Calculated properties

When ZnCl2 adsorbed on Ru(0001) is calculated with optB88-vdW//rev-vdW-DF2 (remark: the same calculation in rev-vdW-DF2 missed its lab check; some starts fell apart, so it may be short-lived), the adsorption energy (negative if bound) is -1.96 eV and the formation energy (against Zn(s), HCl(g) and H2(g)) is -2.84 eV. When Mo self-diffusion along the Σ13 (510)[001] symmetric tilt grain boundary in bcc Mo is calculated with r2SCAN meta-GGA (remark: this method missed its lab check), the activation energy including any defect formation (along [001]) is 1.92 eV. We ran HSE06 hybrid DFT on a pair made of the silicon vacancy and an interstitial hydrogen atom (V_Si–H_i) in 3C-silicon carbide (3C polytype, charge 0, spin 3/2, about C3v symmetry, nucleus: Si with 4 C at 1.85 to 1.90 Å, 1.85 Å from the atom with the most spin, mean of 3 alike) (remark: a state with opposed spins is lower; not HSE06's ground state; the isotropic part lacks core polarization) and found that its principal ²⁹Si hyperfine value (smallest in size) is 10.8 MHz, its principal ²⁹Si hyperfine value (middle in size) is 10.9 MHz and its principal ²⁹Si hyperfine value (largest in size) is 11.3 MHz. We ran CCSD(T)//ωB97X-D3(BJ) on the gas-phase dissociation AlH2(NMe3) → AlH2 + NMe3 (remark: not checked against measurements) and found that its bond dissociation energy at 0 K is 1.25 eV. We ran a collision-limit estimate on r2SCAN-D4//PBE0-D3(BJ) on the gas-phase reaction Ru(PhEt)(chd) → Ru(PhEt) + chd (PhEt: ethylbenzene, chd: 1,3-cyclohexadiene) (remark: not checked against measurements) and found that its log10 of an upper bound on the high-pressure rate constant in s⁻¹ (200 °C) is -19.1, its log10 of an upper bound on the high-pressure rate constant in s⁻¹ (300 °C) is -12.1 and its log10 of an upper bound on the high-pressure rate constant in s⁻¹ (400 °C) is -7.3. We ran HSE06-D3(BJ)//r2SCAN+rVV10 on the reaction O-H* + SiH3(NiPr2) → O-SiH2(NiPr2)* + H2 (SiH3(NiPr2) = (diisopropylamino)silane) on amorphous SiO2 surface with an OH density of 4.1 nm⁻² (1.45 nm² supercell) (remark: not checked against measurements; one patch of a glass that a learned potential made; the slab has a lower form) and found that its reaction energy (from the separated reactants to the separated products) is -1.55 eV and its reaction energy (from the separated reactants to the separated products, with the surface annealed) is -1.68 eV. When the second intermediate in the aqueous cleavage of the Si-N bond of Si(NH2)3-NHSiH3 (a cluster model of silicon nitride) by OH⁻ with N(CH3)4⁺ (3 further explicit waters, etchant at 1 mol/L, its parts already together, associative path; at this point: adduct) is calculated with B3LYP-D4/C-PCM, the Si-N distance (bond to the leaving group) is 1.758 Å, the Si-O distance (new bond) is 1.762 Å and the angle between the new bond and the bond to the leaving group is 93 degrees. When the reaction H(g) → H(surface) on rearranged form of bare C54-TiSi2(001), after adsorbing 0.6 H per nm² (1.57 nm² surface cell) is calculated with rev-vdW-DF2//r2SCAN+rVV10 (remark: not checked against measurements), the mean reaction energy (from zero up to this coverage) is -2.70 eV. We ran HSE06 hybrid DFT on an O vacancy (charge +1; the missing O was bonded to 1 Ga and 2 Zn; nearest metals Ga at 1.7 Å, Zn at 1.9 Å, Zn at 2.0 Å, Ga at 3.1 Å and Zn at 3.2 Å) in amorphous GaZnO_x (Ga/Zn = 1/5) (remark: not checked against measurements; a learned potential made the glass) and found that its energy relative to the mean of the two neighbouring charge states (positive if this form is never stable) is 0.88 eV. We ran r2SCAN-D4/SMD//B3LYP-D4 on the aqueous cleavage of the Si-O bond of Si(OH)-O at a corner of the cube Si8O12, whose other corners bear H (a cluster model of SiO2) by F⁻ (3 extra explicit H2O, [etchant] = 1 M, associative pathway) (remark: this method missed its lab check; the change with temperature is unreliable; B3LYP-D4 and ωB97M-V disagree, so the saddle may be misplaced) and found that its log10 of the Eyring rate per bond in s⁻¹ (80 °C, 1 mol/L of etchant) is -5.5. We ran r2SCAN+rVV10 on one NO molecule in C96H54 model of a-C:H at 36 at% H (single-cell bottleneck, center-to-nearest-atom distance 1.56 Å in the pristine glass, closest approach 1.91 Å between N and H, evaluated at the transition state) (remark: the glass is a bond-switching model; the search can miss sites where the gas takes an electron or reacts; the gas reacts beyond the saddle) and found that its harmonic wavenumber of the guest with the glass held still (highest mode) is 1830 cm-1, its harmonic wavenumber of the guest with the glass held still (2nd highest mode) is 380 cm-1, its harmonic wavenumber of the guest with the glass held still (3rd highest mode) is 260 cm-1, its harmonic wavenumber of the guest with the glass held still (4th highest mode) is 210 cm-1 and its harmonic wavenumber of the guest with the glass held still (5th highest mode) is 200 cm-1. We ran ωB97M-V//r2SCAN+rVV10 on the reaction Si-H* + Hf(MeCp)2Me(OMe) → Si-Hf(MeCp)2(OMe)* + CH4 (ligand exchange on a hydrogen-ended surface) on Si(100)-2×1 with both atoms of every dimer capped by a single H (1.18 nm² surface cell) (remark: not checked against measurements; includes a rearrangement after desorption) and found that its overall barrier (largest rise from any state to a later one, desorption included) is 1.64 eV. We ran LAK ΔSCF on r2SCAN geometries on an O atom (neighbours In at 2.08 Å (which has 5 O), In at 2.17 Å (5 O), In at 2.31 Å (6 O), In at 2.42 Å (6 O); 2.47 Å from the defect) at an O vacancy (charge +2; the missing O was bonded to 4 In; nearest metals In at 2.3 Å, In at 2.4 Å, In at 2.4 Å, In at 2.8 Å and In at 3.4 Å) in amorphous In-Ga-Zn oxide (In:Ga:Zn = 10:1:1) (remark: not checked against measurements; a learned potential made the glass; without the cell's charged background, about 0.2 eV higher per unit of positive charge) and found that its core-level O 1s binding-energy shift (relative to its element's mean in the defect-free film) is -0.05 eV. We ran HSE06+rVV10 on r2SCAN+rVV10 geometries on one K atom on unsupported 1T-PtSe2 monolayer with one missing Pt atom (remark: not checked against measurements; the highest hop lies on one face, not in the crossing) and found that its barrier to pass through the sheet from where it lands (from above) is 1.34 eV and its barrier to pass through the sheet from where it lands (from below) is 1.51 eV. When a single tin atom substituted into the rhodium lattice 1.2 Å beneath the (110) face is calculated with r2SCAN+rVV10 on rescaled rev-vdW-DF2 geometries (remark: the same calculation in rev-vdW-DF2 missed its lab check on pure metals; reference state: run without spin, though it may be magnetic), the segregation energy (from the like site 5.2 Å deep, negative if this site is favored) is -0.68 eV. We ran r2SCAN+rVV10 on La-doped antipolar orthorhombic Pbca HfO2 with 18.8% La on the cation sites and 4.69% charge-compensating O vacancies on the O sites (zero stress, one Hf26La6O61 special quasirandom structure (SQS)) (remark: the antipolar phase is strongly distorted) and found that its effective coordination number of La is 7.1, its mean bond length of La is 2.441 Å, its effective coordination number of Hf is 6.5, its mean bond length of Hf is 2.127 Å, its effective coordination number of O is 3.2 and its mean bond length of O is 2.148 Å. When Zn impurity at the coincidence-matched Cu(111)/Ta(110) (bcc) heterointerface (solute coverage 1 atom per 0.78 nm², 14:10 coincidence cell, 10.2° rotation, Ta strained 3.1% and -2.7%) is calculated with RPBE (remark: the same calculation in r2SCAN missed its lab check; an idealized interface, with no sites tried inside the Ta; the conductor would break within itself first), the Rice-Wang change in the work of separation per solute atom (negative if embrittling) (solute on the Ta fracture surface) is -0.05 eV. When CH3 adlayer on Si-terminated Mo5Si3(110) (surface cell area 1.01 nm²) is calculated with optB88-vdW//rev-vdW-DF2 (remark: not checked against measurements; a forced packing, past saturation), the mean adsorption energy per adsorbate (negative if bound) (11.9 per nm²) is -1.56 eV. When the gas-phase ion-pair formation e⁻ + Hdmap → dmap⁺ (rearranged) + H⁻ + e⁻ (parent molecule: 1-dimethylamino-2-propanol, dmap: 1-dimethylamino-2-propoxyl radical) is calculated with ωB97M-V//ωB97X-D3(BJ) (remark: not checked against measurements), the thermochemical threshold energy at 0 K is 8.44 eV. We ran r2SCAN+rVV10 on the methanol/Ni(111) adsorption system with a clean substrate surface (associative (non-dissociative) adsorption at 1.20 nm⁻²) and found that its net Bader charge on the adsorbate is 0.02 e, its work function change on adsorption is -0.93 eV and its magnitude of the adsorbate's Hirshfeld spin moment is 0.02 μB. We ran HSE06 on r2SCAN geometries on a Ga atom (bonded to 5 O at 1.85 to 2.02 Å) (the 3rd highest in coupling of 3 such) in amorphous Ga2O3 (defect-free, quenched sample 2) (remark: such values missed their lab check; a learned potential made the glass) and found that its quadrupole coupling C_Q of ⁷¹Ga is -16.0 MHz. When bcc W(100) roughened by 0.25 monolayer of its own atoms on random lattice sites (averaged over 2 independent structures, in-plane cell area 161 Å²) is calculated with r2SCAN + Boltzmann transport (remark: this method missed its lab check; the bare face reconstructs in this cell), the diffuseness 1 - p of electron scattering (share of drift momentum lost, 0 if specular) is 0.829 and the added resistivity times thickness per surface of a thick film is 16.11 μΩ cm nm. When Hf0.5Zr0.5O2 in the polar orthorhombic phase (space group Pca2_1, No. 29) with uncompensated V_O on 1.56% of O sites (zero external stress, single Hf16Zr16O63 SQS cell, concerted ferroelectric switching by O migration across the cation layers via Pbcm) is calculated with r2SCAN meta-GGA (remark: not checked against measurements), the switching barrier is 153.1 meV per formula unit, the energy of the reversed state relative to the start, with the dopants left in place is -0.1 meV per formula unit and the spontaneous polarization (half the charge switched along c) is 67.9 μC/cm². We ran optB88-vdW//rev-vdW-DF2 on the bond scission of adsorbed CH3C(CH2)CH3 that gives CH3CCH3* and CH2* on Si-terminated WSi2(112) with the tetragonal crystal structure (remark: not checked against measurements; the surface itself rearranges) and found that its reaction energy (each species adsorbed separately) is 0.34 eV. When polar orthorhombic (Pca21) Hf0.5Zr0.5O2 with Y on 3.12% of the cation sites, Sc on 3.12% of the cation sites and compensating vacancies on 1.56% of the O sites (stress-free, one quasi-random Hf15Zr15YScO63 cell, single domain, axis 1 the long one and 3 along the polarization as counted from fluorite) is calculated with HSE06 hybrid DFT (remark: not checked against measurements), the piezoelectric constant e33 is -1.16 C/m², the piezoelectric constant e31 is -1.62 C/m², the piezoelectric constant e32 is -1.39 C/m², the piezoelectric constant e15 is -0.26 C/m² and the piezoelectric constant e24 is 0.58 C/m². When an O atom (bonded to 1 In, 1 Ga and 2 Zn; 3.32 Å from the defect) at interstitial H (charge +1; as a hydroxyl; nearest metals Zn at 2.5 Å, Zn at 2.6 Å, In at 2.7 Å, In at 2.8 Å and Ga at 2.9 Å) in amorphous InGaZnO_x (In/Ga/Zn molar ratio 1/1/2) is calculated with HSE06 on r2SCAN geometries (remark: such values missed their lab check; a learned potential made the glass; includes a lasting rearrangement of the glass), the quadrupole coupling C_Q of ¹⁷O is -3.13 MHz. When the reaction O-H* + HfCp2Me2 → O-Hf(C5H5)2Me* + CH4 (HfCp2Me2 = bis(cyclopentadienyl)dimethylhafnium) on OH-terminated a-MoO3 (4.1 OH/nm²) as a model for molybdenum native oxide (surface cell area 1.46 nm², p = 10 Pa) is calculated with transition-state theory on r2SCAN+rVV10 (remark: this method missed its lab check on sticking probabilities; an upper limit; from a constrained structure, not a true saddle; one patch of a glass that a learned potential made; with estimated vibrations), the log10 of the net rate per site in s⁻¹, ignoring competing reactions (150 °C) is -0.4, the log10 of the net rate per site in s⁻¹, ignoring competing reactions (250 °C) is -0.7, the log10 of the net rate per site in s⁻¹, ignoring competing reactions (350 °C) is -0.9 and the log10 of the net rate per site in s⁻¹, ignoring competing reactions (450 °C) is -1.0. When gaseous C2F4 (name: tetrafluoroethylene) is calculated with ωB97M-V//ωB97X-D3(BJ) (remark: the ion is at best metastable), the C 2p share of the extra electron's orbital in the relaxed anion is 57 %, the C 2s share of the extra electron's orbital in the relaxed anion is 16 %, the F 2p share of the extra electron's orbital in the relaxed anion is 16 %, the share of the extra electron's orbital in the relaxed anion that lies outside the free atoms' occupied shells is 11 % and the root-mean-square radius of the extra electron's orbital in the relaxed anion is 1.6 Å. When the reaction Mo(CH3C(CH2)(CH3)N)* → Mo* + CH3C(CH2)(CH3)N* on Si-terminated hexagonal MoSi2(10-11) is calculated with rev-vdW-DF2 (remark: the saddle has no imaginary mode on a rigid slab; the surface itself rearranges; the barrier may be too low, as DFT didn't follow the whole path; a much lower path may exist), the Mo-N distance in the transition state (breaking bond) is 3.12 Å, the net Bader charge on the adsorbate in the transition state is -1.81 e and the zero-point correction to the forward barrier is 0.02 eV. When an O atom (bonded to 2 In and 2 Ga at 1.90 to 2.46 Å) in amorphous In-Ga oxide (In:Ga = 2:1) (defect-free, quenched sample 2) is calculated with LAK on r2SCAN geometries (remark: such values missed their lab check; a learned potential made the glass), the quadrupole coupling C_Q of ¹⁷O is -3.84 MHz. We ran LC-ωPBE-D3(BJ)/SMD//B3LYP-D4 on the aqueous oxidation of the Ge-Si bond of GeHF2-SiH3 (a cluster model of SiGe) by H2O2 (3 further explicit waters, etchant at 1 mol/L, multistep oxidation) (remark: this method missed its lab check; the change with temperature is unreliable; ωB97M-V's barriers for Ge and SiGe are far above those from measured etch rates) and found that its log10 of the Eyring rate per bond in s⁻¹ (80 °C, 1 mol/L of etchant) is -7.4. We ran LAK on r2SCAN geometries on an O atom (bonded to 2 Ga and 1 Zn; to 1 Ga and 2 Zn without the defect; 3.46 Å from the defect) at an O vacancy (charge +2; the missing O was bonded to 1 Ga and 3 Zn; nearest metals Ga at 2.5 Å, Zn at 2.6 Å, Zn at 2.7 Å, Zn at 2.8 Å and Ga at 3.6 Å) in amorphous GaZnO_x (Ga/Zn = 1/1) (remark: such values missed their lab check; a learned potential made the glass; includes a lasting rearrangement of the glass) and found that its quadrupole coupling C_Q of ¹⁷O is -4.61 MHz.